Computed values

PBEsol run on (001)-oriented β-SbO2 surface, d_slab = 9.1 Å finished: surface energy σ = 1.55 J m⁻²
HSE06 run on ordered In0.5Al0.5Se, nanosheet (remark: doubtful) finished: E_vac − E_CBM = 4.13 eV
LDA run on (11-20)-oriented ordered Mg0.25Zn0.75O surface in P3m1, no. 156, d_slab = 6.4 Å finished: ionization potential (IP) = 6.13 eV
PBE+D3(BJ) run on ordered Ta0.75Nb0.25S2 in Cm, no. 8, neutral vacancy on the S sublattice (V_S) (site 2 of 4), 24-atom simulation cell (remark: doubtful) finished: near-Fermi-level density of states (DOS, window half-width ≈ 0.4 eV) = 0.501 states/eV per atom
HSE06@PBE run on thortveitite-type Mg2As2O7 in C2/m, (110) surface, 15.5 Å film (remark: doubtful: the cells may differ in a second way, such as a distortion that only some of them made, so their differences needn't come from the stated change) finished: calculated minimum direct band gap = 5.040 eV
r²SCAN run on TaAsBr in R3m finished: near-Fermi-level density of states (DOS, window half-width ≈ 0.2 eV) = 0.937 states/eV per atom, mean Fermi speed = 2.109 10⁵ m/s
r²SCAN run on Ti2VCN2 in P3m1, no. 156, neutral vacancy on the Ti sublattice (v_Ti) (next to 6 N), 24-atom simulation cell finished: near-Fermi-level density of states (DOS, window half-width ≈ 0.4 eV) = 0.337 states/eV per atom
SevenNet-l3i5 (machine-learned potential) run on SiO2 in C2, no. 5, neutral vacancy on the O sublattice (V_O) (site 4 of 5), 36-atom cell, O-rich growth conditions finished: E_form = 5.95 eV